DFT results

Within MACE-MPA-0 (machine-learned potential), VFeF6 (space group R-3) (+1% biaxial strain in the (0001) plane) is found to have an average volume per atom of 15.2 A^3/atom. Within vdW-DF-C09, Mg2ZnN2 (space group I4/mmm) (+2% uniaxial strain along [100]) is found to have an energy difference ΔE with respect to the unstrained lattice of 3.747 meV/atom and a uniaxial stress σ (positive in tension) of 4.947 GPa.